K$_{2}$Na$_{2}$OI$_{2}$ [I4/mmm] by PBE+D3(BJ) (remark: doubtful) => hole effective mass m$_{h}$* harmonically averaged over directions 1.518 m_0
SrCaSn2O6 [P4/mmm] by DFT (LDA) (remark: doubtful) => hole effective mass m$_{h}$* harmonically averaged over directions 0.978 m_0
HfZr$_{2}$TiO$_{8}$ [P2/m] by rSCAN (remark: doubtful) => hole effective mass m$_{h}$* harmonically averaged over directions 0.665 m_0
Ga$_{3}$PAs$_{2}$ [P3m1] by DFT-PBE => hole effective mass m$_{h}$* harmonically averaged over directions 0.088 m_0, Hill-averaged shear modulus G$_{H}$ 43.99 GPa, isotropic Young's modulus in the Voigt–Reuss–Hill (VRH) scheme 108.0 GPa, elastic stiffness c11 131.7 GPa, elastic stiffness c12 36.99 GPa